At the vdW-DF2 level, orthorhombic CdSr₂MoO₅ [Immm, No. 71] shows a mean electron mass of 1.31 m_e.

According to HSE06, tetragonal BeCAs₂ [I4̄2d, No. 122] has a volume of 15 Å³/atom.

According to HSE06, antiperovskite tetramanganese nitride has a density of states within about 0.2 eV of the Fermi level of 0.519 states/eV per atom, a spin polarisation near the Fermi level of -80.92 %, a shear modulus (Hill average) of 35.46 GPa, a Young's modulus (Hill average) of 96.52 GPa, an elastic constant C11 of 146.9 GPa and an elastic constant C12 of 100.2 GPa.

According to r²SCAN, tetragonal Zn₇CuO₈ [P4/mmm, No. 123] (+2% biaxial strain in the (110) plane, other dimensions held) has a mean distance to the nearest neighbour of 2.147 Å, a shortest distance from Cu to its first shell of neighbours of 2.134 Å and a longest distance from Cu to its first shell of neighbours of 2.158 Å.

According to LDA, trigonal Ca₂MgO₃ [P3̄m1, No. 164] (remark: doubtful: it includes the strain energy of another functional's geometry) has an energy of formation of -3.2 eV/atom.

According to r²SCAN, orthorhombic HgPb₃Se₂Te₂ [Cmmm, No. 65] (-2.4% biaxial strain in the (010) plane) has a longest distance from Te to its first shell of neighbours of 3.295 Å and a strain normal to the (010) plane of 1.179 %.

According to HISS, tetragonal FePt₂Ni [P4/mmm, No. 123] (+0.75% biaxial strain in the (001) plane) has a theoretical band gap of 0.0 eV.

According to PBEsol, hexagonal NbMnGaC [P6̄m2, No. 187] has a volume of 12 Å³/atom.

According to PBEsol, monoclinic AgVI₄ [C2, No. 5] (remark: doubtful) has a hole mass (harmonic mean over directions) of 1.886 m_e.

At the PBEsol level, tetragonal Cd₇STe₆ [I4̄m2, No. 119] shows a hole mass (harmonic mean over directions) of 0.147 m_e.

At the GFN1-xTB (tight binding) level, In3BP4 [R3m] (remark: without LO-TO splitting) shows a top optical phonon of 644 cm-1.

At the HSEsol+SOC level, monoclinic dibarium trisilicate [P2₁, No. 4] (-1.5% biaxial strain in the (001) plane) (remark: doubtful) shows a hole mass (harmonic mean over directions) of 4.962 m_e.

According to r²SCAN, CaNiSn [P4/nmm] (+1% uniaxial strain along [001]) has a density of states within about 0.2 eV of the Fermi level of 0.703 states/eV per atom, an energy relative to the unstrained cell of 0.443 meV/atom and a uniaxial stress, positive in tension of 0.769 GPa.

According to HSE12, monoclinic Pd₂PtCd₂O₈ [C2/m, No. 12] has a theoretical smallest direct gap of 3.198 eV and a median energy of the optical transitions of 6.482 eV.

At the HSE06 level, niobium (-1% uniaxial strain along [001]) shows a theoretical band gap of 0.0 eV. In experiments on unstrained Nb (Im-3m), the band gap is 0 eV (a metal, no gap).

At the HSE06 level, rhombohedral CaPd₄In₂Sn [R3̄m, No. 166] shows a volume of 19 Å³/atom.

At the r²SCAN level, orthorhombic InAl₃As₃P [Amm2, No. 38] shows a median energy of the optical transitions of 4.719 eV.

At the PBEsol level, orthorhombic ordered Sn₀.₆Ge₀.₄ [Imm2, No. 44] (-1.5% uniaxial strain along [001], other dimensions held) shows a density of states within about 0.2 eV of the Fermi level of 0.087 states/eV per atom, an energy relative to the unstrained cell of 1.733 meV/atom and a uniaxial stress, positive in tension of -1.102 GPa.

According to PBEsol, Mg2Hg4SSe5 [P3m1] has an energy of formation of -0.5 eV/atom.

According to PET-MAD-S 1.6 (machine-learned potential), orthorhombic MgLi₂SiS₂Se₂ [Fmm2, No. 42] has a volume of 22 Å³/atom.

At the r²SCAN level, In3Ag2Co2Sb3 [P3m1] (on the lattice of In3Cu2Co2Sb3) shows a bulk modulus of 126 GPa.

At the r²SCAN level, trigonal boron sulfide [P3₁21, No. 152] (remark: doubtful) shows a mean electron mass of 1.65 m_e.

According to r²SCAN, tetragonal Hf₃FeIr₂ [P4/mmm, No. 123] (-1.2% biaxial strain in the (001) plane) (remark: doubtful) has a net moment of 0.3 μB/atom.

At the r²SCAN level, orthorhombic Nd₂Co₂Al [Immm, No. 71] (at 5 GPa) shows a net moment of 1.3 μB/atom.